Calculated properties

r²SCAN+rVV10 run on K6TeCl4 (Cmcm, #63) finished: ΔE_f = -1.96 eV atom⁻¹
DFT-r2SCAN run on DyAu3Al7 (R-3c, #167) finished: ΔE_f = -0.56 eV atom⁻¹
r²SCAN+U run on V3O3(PO4)2 (P2_1/c, #14) finished: ΔE_f = -2.44 eV atom⁻¹
DFT-r2SCAN run on V3Zn2 (I4/mmm, #139) finished: ΔE_f = -0.09 eV atom⁻¹
r²SCAN+rVV10 run on Ca6Bi3P (P2_1/c, #14) finished: ΔE_f = -1.08 eV atom⁻¹
DFT-r2SCAN run on BaYAuSi3 (Fmmm, #69) finished: ΔE_f = -0.65 eV atom⁻¹
DFT-r2SCAN run on V2Te2O9 (P2_1/c, #14) finished: ΔE_f = -1.82 eV atom⁻¹
DFT-r2SCAN run on Ba2SiO4 (P21/m) finished: ΔE_f = -3.19 eV atom⁻¹ [measured: Ba2SiO4 (orthorhombic, Pnma): formation enthalpy -2272.3 kJ/mol (298 K)]